* bare (110) face of RuAl, surface Ru atom (bonded to 6 Al and 4 Ru, and to Hf and I of the adsorbate; 0.1 Å above the adsorbate-free surface's top heavy atom; one of 2 alike) beside intact adsorbed HfI4, surface coverage 1.00 nm⁻²: PBEsol ΔSCF on r²SCAN+rVV10 geometries (remark: its lab check passed, but had no case like this; partly dissociated, with a bond stretched by over 18%) Ru 3d5/2 BE shift from the substrate signal 0.35 eV